First-principles data

According to DFT (r2SCAN), Na2HPS4 in P1, no. 1 has a formation energy of -0.78 eV per atom.

According to MS-B86bl, LaBiO2Se in P2_1/m, no. 11 has a formation energy of -1.93 eV per atom.

According to DFT (LDA), I2BrF in C2/m has a mean electron effective mass of 0.66 electron masses.

According to DFT (r2SCAN), Sb2Te5 in Fdd2, no. 43 has a mean electron effective mass of 0.50 electron masses.

At the PET-MAD-S 1.6 (machine-learned potential) level, chalcopyrite BeSiN2 (+2% biaxial strain in the (110) plane) shows an energy relative to the unstrained cell of 11.88 meV/atom and a mean in-plane stress, positive in tension of 10.88 GPa.

At the DFT (PBEsol) level, Cu2ZrP2 in P-3m1, no. 164 (remark: without LO-TO splitting) shows a highest zone-center phonon frequency of 350 cm⁻¹.

According to LAK, RbTlBa2Br6 in R3, no. 146 has a mean electron effective mass of 1.14 electron masses.

According to DFT (PBEsol), Li2AgAuHfS4 in I222 has a volume of 21.2 Å³ per atom.

At the hybrid DFT (HSE06) level, Pb6S5Se in C2/m, no. 12 shows a calculated smallest direct gap of 0.847 eV.

According to DFT (PBEsol), HfTi2Mo in Immm (remark: without LO-TO splitting) has a highest zone-center phonon frequency of 243 cm⁻¹.

At the DFT (r2SCAN) level, dhcp Pd in P6_3/mmc, no. 194 (remark: without LO-TO splitting) shows a highest zone-center phonon frequency of 220 cm⁻¹.

At the HISS level, BeZnSn2As4 in I-42m shows a calculated band gap of 1.08 eV.

According to PET-OMat-S+D3(BJ) (machine-learned potential), NaAlSe2 in C2/c, no. 15 (+1.6% biaxial strain in the (001) plane) (remark: doubtful: it relaxed to a cell whose proportions differ from the given one's by over 8%) has an energy relative to the unstrained cell of 2.000 meV/atom and a mean in-plane stress, positive in tension of 0.780 GPa.

According to DFT (LDA), Ta2Ru in I4/mcm, no. 140 has a volume of 16.6 Å³ per atom.

According to PET-MAD-S 1.6+D3(BJ) (machine-learned potential), ordered MgSe0.125S0.125Te0.75 in Pm, no. 6 (+2% uniaxial strain along [010], other dimensions held) has an energy relative to the unstrained cell of 2.321 meV/atom and a uniaxial stress, positive in tension of 1.195 GPa.

According to DD-PBE0, Ba2TiOS3 in Immm, no. 71 (on the lattice of Ba2HfOS3) has a calculated smallest direct gap of 1.756 eV.